Simulation summary

## InScO3 [#161]
revPBE results
remark: doubtful: it includes the strain energy of another functional's geometry
ΔEf: -2.35 eV atom⁻¹

## Ni3Si [Pm-3m], neutral H interstitial, 32-atom cell
PBE results
largest host-atom relaxation distance: 0.027 angstrom

## HgZnSeTe [#156]
PET-OMAD-S (machine-learned potential) results
compression modulus: 49 GPa

## Rb4HCl3 [#123], fluorine substituting for chlorine (site 1 of 2), 1/12 substitution
SevenNet-l3i5 (machine-learned potential) results
substitution energy: -1.20 eV

## Hf4CN3 [C2/m]
vdW-DF-C09 results
electronic DOS in a window of about ±0.4 eV centered on the Fermi energy: 0.259 states/eV per atom

## CsCuCl2Br [#63], (100) face, 7.2 Å thick
PBE results
net spin moment: 0.20 μ_B/atom

## LiRhAl2 [Fm-3m], (110) surface, 10.6 Å film
PBEsol results
⟨dNN⟩: 2.537 angstrom
distance between the top and bottom atomic planes of the slab: 9.230 angstrom
minimum distance between any two atoms: 2.475 angstrom

## Na7LiSe4 [#215]
PBE results
ΔEf: -1.08 eV atom⁻¹

## ScYN2 [#156]
PBE results
computed energy of the lowest unoccupied state relative to the highest occupied state: 0.036 eV

## alpha-Bi2Te3
r²SCAN+D3(BJ) results
ΔEf: -0.27 eV atom⁻¹
experimental value: formation enthalpy = -78.24 kJ/mol, or -0.1622 eV/atom (298 K)

## SnGe4STe4 [Cm], neutral Ge vacancy (site 3 of 4), 30-atom cell
rVV10 results
average outward displacement of the defect's nearest neighbors: 0.034 angstrom
largest host-atom relaxation distance: 0.155 angstrom

## Ti2GaSi [#26], (010) face, 15.3 Å thick
PBE results
electronic DOS in a window of about ±0.2 eV centered on the Fermi energy: 0.943 states/eV per atom

## L12 Pt3Zn [#221], (111) face, 8.9 Å thick
PBEsol results
electron work function: 5.33 eV

## Sn2PtSSe5 [Cm], sheet, 1 layer
r²SCAN+D3(BJ) results
cleavage energy: 0.30 J m⁻²

## Hg7SeSTe5 [#8]
MACE-MPA-0+D3(BJ) (machine-learned potential) results
polycrystalline transverse sound velocity: 1.230 km/s
Debye temperature derived from elastic moduli: 128.5 K

## NbW2MoSe8 [#25], neutral vacant selenium site (next to 1 Mo and 2 W), 24-atom cell, μi = μi(pure element)
r²SCAN+rVV10 results
E_form: 3.48 eV

## Ag2PbSnSe4 [#82], indium substituting for tin, 1/4 substitution
PET-OMat-S (machine-learned potential) results
substitution energy: -0.26 eV

## antifluorite Mg2Ge, neutral boron at an interstitial site, 24 atoms per supercell
PBEsol results
largest host-atom relaxation distance: 0.106 angstrom

## Pb5S4Te [#87], (110) face, 20.1 Å thick
HSE06@PBE results
electron affinity χ: 3.46 eV

## LiGaSiO4 [#12], neutral vacant oxygen site (4-fold site), 28-atom cell, μi = μi(pure element)
LDA results
remark: doubtful: it includes the strain energy of another functional's geometry
E_form: 5.81 eV

## NbWTe3S, atomically thin sheet
PET-OMAD-S (machine-learned potential) results
ΔEf: -0.43 eV atom⁻¹

## Sb4SeS3I4 [#6]
LDA results
computed bandgap: 1.29 eV

## TaSiC2 [P3m1], In substituting for Ta, 1 in 9
r2SCAN results
electronic DOS in a window of about ±0.4 eV centered on the Fermi energy: 0.289 states/eV per atom

## PbCdPF [#129]
r²SCAN+rVV10 results
a: 4.181 angstrom
unit-cell parameter c: 9.088 angstrom

## K2WCl6 [#225], (111) face, 11.5 Å thick
PBE results
⟨dNN⟩: 2.608 angstrom
distance between the top and bottom atomic planes of the slab: 8.570 angstrom
minimum distance between any two atoms: 2.376 angstrom

## TiMoS2Se2 [#156], bismuth substituting for selenium (site 1 of 4), 1/12 substitution
LDA results
electronic DOS in a window of about ±0.4 eV centered on the Fermi energy: 0.405 states/eV per atom

## AgCrSe2 [#160], lead substituting for silver, +1% biaxial strain in the (0001) plane, 1/7 doping
PBE results
mean distance between the dopant and its 5 nearest neighbours: 2.986 angstrom
change in cell volume per atom: 3.073 %

## AlN [#225]
HSE06 results
computed bandgap: 5.95 eV
experimental value: AlN (phase not stated): band gap = 6.2 eV (298 K, second group's measurement, ±0.1 eV, optical absorption)

## PtAl, (001) surface slab, ≈7 Å thick, Al → Ga substitution at the outermost Al sites
PBEsol results
electron work function: 4.68 eV

## FeCo4Ni3 [#156]
r2SCAN results
electronic DOS in a window of about ±0.4 eV centered on the Fermi energy: 0.874 states/eV per atom
spin polarisation in the vicinity of the Fermi level: -69.65 %
largest on-site spin moment: 2.674 μ_B

## Sn4S5TeSe2, sheet
PBE results
remark: doubtful
electronic DOS in a window of about ±0.4 eV centered on the Fermi energy: 0.103 states/eV per atom

## Ga4SnO8 [#12], aluminum substituting for gallium (4-fold site), 1/8 substitution
PBE+D3 results
remark: doubtful: it includes the strain energy of another functional's geometry
substitution energy: -2.92 eV